First-principles data

* amorphous InZnO_x (In/Zn = 1/1), O atom (neighbours Zn at 1.99 Å (which has 4 O), Zn at 2.02 Å (4 O), Zn at 2.07 Å (4 O), In at 2.11 Å (5 O); 2.87 Å from the defect) at an O vacancy (charge +1; the missing O was bonded to 4 In; nearest metals In at 1.9 Å, In at 2.2 Å, In at 2.7 Å, In at 2.7 Å and Zn at 3.1 Å): LAK on r2SCAN geometries (remark: a learned potential made the glass; it may ionize in a larger cell; this form is never the stable one in HSE06) atomic s spin population ρs in the PAW sphere 0.007 electrons, on-site p spin magnetisation within the PAW radius 0.061 electrons